Calculated properties

product adduct in the gas-phase ligand-exchange reaction of HfI$_{4}$ with Al(CH$_{3}$)$_{3}$ to give Hf(CH$_{3}$)I$_{3}$ and Al(CH$_{3}$)$_{2}$I, in the singlet electronic state / ωB97M-V//ωB97X-D3(BJ) (remark: not checked against measurements) / relative enthalpy at 298 K (vs. separated reactants) -61.7 kJ mol⁻¹
gas-phase electron-impact dissociative ionization e + IrCl2Br2 → IrCl2Br⁺ + Br + 2e / r2SCAN-D4//ωB97X-D3(BJ) (remark: not checked against measurements; a ground state's spin is unsure) / reaction threshold energy from thermochemistry at 0 K 11.09 eV
polar orthorhombic (Pca21) Hf0.5Zr0.5O2 with Gd on 6.25% of the cation sites and compensating vacancies on 1.56% of the O sites, (001) film at +1% biaxial strain, one quasi-random Hf15Zr15Gd2O63 cell, single domain, axis 1 the long one and 3 along the polarization as counted from fluorite / DFT-PBEsol (remark: not checked against measurements) / piezoelectric strain coefficient d$_{33}$,f of a clamped thin film, normal to the film plane -4.85 pm/V
amorphous phase of HfSiO$_{4}$, reaction Hf-O + H2 → Hf-H + H-O of one molecule with one Hf-O bond, attack at Hf 7-fold coordinated by O, leaving O 2-fold coordinated by Hf with a 122° bond angle, one 1.94 Å bond chosen for low TS and product energies / r2SCAN+rVV10 (remark: this method missed its lab check on reaction energies; a learned potential made the glass; other bonds change too; the search is unsure in glasses with a metal; the attacked bond doesn't fully break) / ΔE$_{rxn}$ (vs. free molecule + empty glass, negative = favourable) 0.17 eV
aqueous-phase reaction between HF and Si(OH)$_{3}$(OSiF$_{3}$) forming SiF$_{4}$ and Si(OH)$_{4}$, purely implicit solvation in pure water, undissociated molecules at 1 M / PBE0-D3(BJ)/SMD//B3LYP-D4 (remark: checked against only a few measurements; the continuum hydrates HF too weakly) / change in Gibbs energy on reaction at 25 °C -11.0 kJ mol⁻¹
zinc-blende InAs in F-43m, Mg on In's site, charge -1, no free-carrier scattering, 1e20 defects/cm³ / HSE06 (partly with r2SCAN force constants) + T-matrix and Boltzmann transport (remark: the same calculation in r2SCAN missed its lab check on dopants that give free carriers; the defect's scattering is probably a little low; the change in the bonds probably reaches beyond the atoms calculated) / lattice thermal conductivity κ$_{L}$ at room temperature including only the force-constant perturbation of the defect 22.4 W/m·K
interstitial C in a Ti$_{3}$AlC(001)/m-HfO$_{2}$(001)/Ti$_{3}$AlC(001) stack, in the terminating plane of the electrode at interface 1, density 7.5×10¹³ cm⁻² / LAK (remark: one site in one model) / QTAIM atomic charge of C -2.69 e
CH$_{2}$CC(ads) on CN-precovered Ru(0001) with a CN areal density of 3.9 × 10^14 cm⁻², surface cell area 1.02 nm² / optB88-vdW//rev-vdW-DF2 (remark: the same calculation in rev-vdW-DF2 missed its lab check on clean surfaces; the layer rearranges into a higher form than its reference, and a lower one may exist) / ΔE$_{f}$ [CH$_{4}$(g)/H$_{2}$(g) reference] 3.46 eV / change in adsorption energy relative to the clean surface (positive = weaker binding) 0.36 eV
an extra F atom in amorphous WSi2, in one cell, at the highest saddle of the easiest endless path, with nearby atoms Si 1.76, Si 1.98, W 2.45 Å away, without zero-point energy / PBEsol on rescaled r2SCAN geometries (remark: not checked against measurements; a cell of the glass isn't fully settled; for H in metallic glasses such barriers are mostly above the measured ones; a learned potential made the glass) / permeation activation energy (per atom, referenced to gas-phase F$_{2}$) -0.05 eV / activation barrier for diffusion 1.95 eV
Ni$_{2}$Al$_{3}$(11$\bar{2}$1) surface in P$\bar{3}$m1, outer planes as cut: Al/Ni/Al/Ni at depths of 0.0/0.4/0.7/0.9 Å, axes: 4.0 × 4.0 × 4.9 Å / optB88-vdW//rev-vdW-DF2 (remark: not checked against measurements) / E$_{surf}$ 2.07 J m⁻²
amorphous HfO$_{2}$ film on amorphous InGaZnO$_{4}$, O atom (bonded to 3 Hf at 1.97 to 2.26 Å; 5.7 Å into the amorphous HfO2 from the interface) in a stack / PBEsol ΔSCF on HSE06 geometries (remark: atoms' shifts narrowly missed their lab check; one small model of the interface; the band offset between the layers probably has the wrong sign) / O 1s core-electron binding energy shift (ΔCEBE), with the a-InGaZnO$_{4}$ interior average set to zero -0.92 eV / O 1s BE shift due to initial-state effects, relative to the average BE inside the a-InGaZnO$_{4}$ layer -1.00 eV / O 1s binding-energy shift due to final-state effects (reference: average line inside the amorphous InGaZnO$_{4}$ film) 0.08 eV
gas-phase reaction Ta((CH3)3CN)(N(CH3)2)3 → Ta((CH3)3CN)(CH3NCH2)(N(CH3)2) + HN(CH3)2 / r2SCAN-D4//PBE0-D3(BJ) (remark: not checked against measurements) / Δ$_{r}$H(298 K) 265.9 kJ mol⁻¹
[1$\bar{1}$0] symmetric tilt grain boundary Σ17(334) of body-centred cubic Fe / DFT-r2SCAN (remark: not checked against measurements; r2SCAN probably overstates its magnetism) / W$_{sep}$ 4.03 J m⁻²
GaN with 8.33% cation-site In doping in the layered-hexagonal (h-BN-type) phase, layers held planar, fully relaxed Ga$_{44}$In$_{4}$N$_{48}$ supercell, one special quasi-random structure / DFT-r2SCAN (remark: not checked against measurements) / lattice constant a 3.334 Å / cell length c 4.791 Å
gas-phase bond cleavage in RhCl(CO)⁻ yielding Rh(CO) + Cl⁻ / ωB97M-V//ωB97X-D3(BJ) (remark: not checked against measurements) / dissociation energy (T = 0 K) 2.41 eV
N on O's site in amorphous Ga-Zn oxide (Ga:Zn = 1:5), at an O site originally bonded to Zn at 1.88 Å, Zn at 1.90 Å, Ga at 1.98 Å / DD-PBE0 (remark: a learned potential made the glass; not checked against measurements, and a related check on crystals missed; a single hole may be bound too weakly; one site in one model; includes a lasting rearrangement of the glass) / (+/0) thermodynamic transition level below the conduction band edge 0.93 eV / (0/−) thermodynamic transition level below the conduction band edge 1.15 eV / (+/0) thermodynamic transition level above the valence band edge 2.70 eV / (0/−) thermodynamic transition level above the valence band edge 2.48 eV
Ti-N scission by H$_{2}$SO$_{4}$ at an oxidized Ti nitride surface (aqueous, cluster model Ti(OH)$_{3}$-NHTi(OH)$_{3}$), 3 additional explicit water molecules, 1 M preassociated etchant, incoming ligand binds to the metal first / LC-ωPBE-D3(BJ)/SMD//B3LYP-D4 (remark: this method missed its lab check; includes the metal's uptake of water; the metal may hold too few waters; forms with a further bridge, which can be much lower, were left out) / Gibbs energy change ΔG for forming the prereaction complex from the separated reactants at 25 °C -48.5 kJ mol⁻¹ / Gibbs energy of activation Δ‡G for TS1 measured from the isolated reactants (formation of the Ti-O bond, 25 °C) -41.7 kJ mol⁻¹ / ΔG of the first intermediate (bond unbroken, new non-aqua ligand on the metal) vs. separated reactants at 25 °C -90.2 kJ mol⁻¹ / Gibbs free energy of TS2 (Ti–O bond formation) relative to the separated reactants at 25 °C -58.7 kJ mol⁻¹ / ΔG(separated reactants → Int2) at 25 °C, with the bond still intact and a new ligand other than water on the metal -87.5 kJ mol⁻¹ / Gibbs energy ΔG of the post-reactive complex relative to the reactants at infinite separation (25 °C) -129.3 kJ mol⁻¹
clean W(110), surface W atom (bonded to H and 10 W, and to C of the adsorbate; level with the adsorbate-free surface's top heavy atom; one of 3 alike) beside reacted AlMe3 (split into CH3Al (on W) and 2 × CH3 (on W)), adsorbed at an areal density of 0.88/nm² / r2SCAN+rVV10 (remark: other products may be lower) / bonded W–H distance 2.21 Å / d$_{min}$(W–W) 2.70 Å / largest bond length d(W–W) 3.14 Å / W(surface)-C(adsorbate) bond distance 2.43 Å
non-crystalline In–Ga–Zn oxide with [In]:[Ga]:[Zn] = 1:1:4, O atom (bonded to 2 In and 2 Zn; 3.51 Å from the defect) at an O vacancy (charge +2; the missing O was bonded to 1 In and 3 Zn; nearest metals Zn at 2.4 Å, Zn at 2.4 Å, Zn at 2.4 Å, In at 2.6 Å and Zn at 3.1 Å) / DFT-r2SCAN (remark: not checked against measurements; a learned potential made the glass; includes a lasting rearrangement of the glass; without the cell's charged background, about 0.2 eV higher per unit of positive charge; with the core hole its sign may differ) / initial-state O 1s core-level binding energy shift relative to the O average in the defect-free film 0.81 eV / O 1s binding energy shift in the initial-state approximation, relative to the same atom without the defect 0.36 eV
gaseous O2, name: oxygen / binary-encounter-Bethe (BEB) theory on Hartree-Fock orbitals with an ωB97M-V threshold (remark: not checked against measurements; its ionization threshold is unsure) / total electron-impact ionization cross section Q$_{ion}$(15 eV) 0.0934 Å² / total electron-impact ionization cross section Q$_{ion}$(20 eV) 0.430 Å² / total electron-impact ionization cross section Q$_{ion}$(30 eV) 1.19 Å² / total electron-impact ionization cross section Q$_{ion}$(50 eV) 2.10 Å² / total electron-impact ionization cross section Q$_{ion}$(70 eV) 2.49 Å² / total electron-impact ionization cross section Q$_{ion}$(100 eV) 2.66 Å²
electron ionization of gaseous Al(SiH$_{3}$)$_{2}$ with neutral loss of Al(SiH$_{3}$) to leave SiH$_{3}$⁺ and 2 free electrons / PBE0-D3(BJ)//ωB97X-D3(BJ) (remark: not checked against measurements) / reaction threshold energy from thermochemistry at 0 K 10.04 eV
gas-phase dissociative electron attachment e⁻ + AsH2(SMe) → AsH(SMe) + H⁻ / B2GP-PLYP-D3(BJ)//ωB97X-D3(BJ) (remark: not checked against measurements) / reaction threshold energy from thermochemistry at 0 K 2.24 eV
amorphous oxide of In and Zn in the atomic ratio 1:1, In atom (neighbours O at 2.11, 2.15, 2.25 and 2.31 Å; H at 1.80 Å; nearest metal Zn at 3.06 Å; 1.8 Å from the defect) at an O vacancy holding one H (charge -1; as H on metal; the missing O was bonded to 2 In and 1 Zn; nearest metals In at 1.9 Å, Zn at 2.1 Å, In at 2.2 Å, In at 3.2 Å and Zn at 3.6 Å) / HSE06 ΔSCF on r2SCAN geometries (remark: not checked against measurements; a learned potential made the glass; the structure isn't a minimum in HSE06; it may ionize in a larger cell; metals trap two of the electrons, and in HSE06 such forms are almost never as stable as charge +1; without the cell's charged background, about 0.2 eV higher per unit of positive charge) / In 3d chemical shift in binding energy, referenced to the average of all In sites in the defect-free film 0.53 eV
second intermediate in the aqueous cleavage of the Si-Ge bond of Si(GeH3)(OH)2-GeH3 (a cluster model of SiGe) by water (helped by H3PO4), 3 further explicit waters, etchant at 1 mol/L, associative path; at this point: with the bond broken and a new group on the center / ωB97M-V/SMD//B3LYP-D4 / intrinsic atomic orbital partial charge on the central silicon atom 1.56 e / IAO charge on the leaving Ge -0.35 e
unsupported 10-cation-layer ZrO$_{2}$ (101) slab cleaved from the tetragonal P42/nmc phase, pristine surface, indexed using lattice parameters 3.6, 3.6 and 5.2 Å / r2SCAN+rVV10 (remark: not checked against measurements) / mean interplanar spacing of cation planes 1 and 2 over both film surfaces, indexed from each surface inwards 2.907 Å / mean interplanar spacing of cation planes 2 and 3 over both film surfaces, indexed from each surface inwards 2.953 Å / mean interplanar spacing of cation planes 3 and 4 over both film surfaces, indexed from each surface inwards 2.957 Å / mean interplanar spacing of cation planes 4 and 5 over both film surfaces, indexed from each surface inwards 2.962 Å / mean interplanar spacing of cation planes 5 and 6 over both film surfaces, indexed from each surface inwards 2.964 Å
m-HfO$_{2}$ ($\bar{1}$03) twin boundary / DFT-HSE06 (remark: from thin grains and few k-points, so it can be tenths of an eV off; the two grains' band edges are offset, which narrows the gap; a lower structure may exist; may depend on the cell's size) / computed band gap E$_{g}$ 5.31 eV / topmost occupied level with respect to the bulk VBM 0.18 eV / lowest empty level relative to the bulk CBM -0.17 eV
the aqueous cleavage of the Si-Si bond of SiF-Si across the dimer of a nine-atom cage cut from Si(100) and capped with H (a cluster model of silicon) by HF2⁻, 3 further explicit waters, etchant at 1 mol/L, associative path / ωB97M-V/SMD//B3LYP-D4 (remark: this method missed its lab check) / Gibbs energy ΔG of the post-reactive complex relative to the reactants at infinite separation (25 °C) -111.7 kJ mol⁻¹
Pd$_{5}$In$_{3}$ in Pbam, after r2SCAN structural relaxation, unit cell with c < a < b / DFT-PBEsol / Fermi velocity averaged over the Fermi surface 5.16 ×10⁵ m/s
gas-phase reaction TaF4(hmds) → TaF4 + hmds, hmds: bis(trimethylsilyl)amido / r2SCAN-D4//PBE0-D3(BJ) (remark: not checked against measurements) / ΔH$_{diss}$(298 K) of the bond 423.8 kJ mol⁻¹
amorphous In-Ga oxide (In:Ga = 1:1), O atom (bonded to 1 In and 2 Ga; to 2 In and 1 Ga without the defect; 1.98 Å from the defect) at an O vacancy holding one H (charge +1; as H on metal; the missing O was bonded to 1 In and 2 Ga; nearest metals Ga at 1.8 Å, Ga at 2.2 Å, In at 2.5 Å, Ga at 2.8 Å and In at 3.6 Å) / HSE06 on r2SCAN geometries (remark: such values missed their lab check; a learned potential made the glass) / NQCC C_Q for ¹⁷O 6.61 MHz
a-InGaZnO$_{4}$ (cooling rate 3 K/ps), Zn atom (neighbours O at 1.86, 1.91 and 2.00 Å; nearest metal Ga at 2.82 Å; 1.96 Å from the defect) at an O vacancy (charge +1; the missing O was bonded to 2 In, 1 Ga and 1 Zn; nearest metals Ga at 1.5 Å, Zn at 2.0 Å, In at 2.1 Å, In at 2.6 Å and Zn at 3.3 Å) / LAK on r2SCAN geometries (remark: a learned potential made the glass; this form is never the stable one in HSE06) / s-orbital spin population in the atom's PAW sphere 0.021 electrons / l = 1 projected spin population in the atom's PAW augmentation sphere 0.042 electrons / atomic d spin population ρ$_{d}$ within the PAW radius 0.013 electrons
the gas-phase reaction GeHMe3 → GeHMe2 + Me / a collision-limit estimate on ωB97M-V//PBE0-D3(BJ) (remark: not checked against measurements) / log10 of an upper bound on the high-pressure rate constant in s⁻¹ at 200 °C -17.9 / log10 of an upper bound on the high-pressure rate constant in s⁻¹ at 300 °C -11.5 / log10 of an upper bound on the high-pressure rate constant in s⁻¹ at 400 °C -7.0